Hf2Ni2Al in Cmmm by r²SCAN -> density of states at the Fermi level with spin-orbit coupling 0.61 per eV per atom, cohesive energy including spin-orbit coupling 5.49 eV per atom
Mg2NiSn2 in C2/m by r²SCAN -> density of states at the Fermi level with spin-orbit coupling 0.38 per eV per atom